r²SCAN run on tetragonal Ba2Au4Ge3As in P-4m2 finished: DOS at the Fermi level = 0.44 per eV per atom
r²SCAN run on tetragonal La2AuGa12 in P4/nbm finished: DOS at the Fermi level = 0.27 per eV per atom
r²SCAN run on tetragonal W5RuIr4 in P4/mmm finished: DOS at the Fermi level = 0.51 per eV per atom
r²SCAN run on cubic Rh2ZrAl in Fm-3m finished: DOS at the Fermi level = 0.85 per eV per atom
r²SCAN run on HfTi5N5 in C2/m finished: DOS at the Fermi level = 0.50 per eV per atom
r²SCAN run on rhombohedral Tb2Fe17C3 in R-3m finished: DOS at the Fermi level = 0.51 per eV per atom
r²SCAN run on TiCoSn in Pnma finished: DOS at the Fermi level = 0.48 per eV per atom
r²SCAN run on tetragonal RuZn2 in I4_1/amd finished: DOS at the Fermi level = 0.36 per eV per atom
r²SCAN run on LaIrAuGa2 in P4/nmm finished: DOS at the Fermi level = 0.64 per eV per atom
r²SCAN run on orthorhombic SrAu2Al in Pnma finished: DOS at the Fermi level = 0.28 per eV per atom
r²SCAN run on monoclinic Ni2CuB in C2/m finished: DOS at the Fermi level = 0.40 per eV per atom
r²SCAN run on Sc5Ir4Ag in P4/mmm finished: DOS at the Fermi level = 0.27 per eV per atom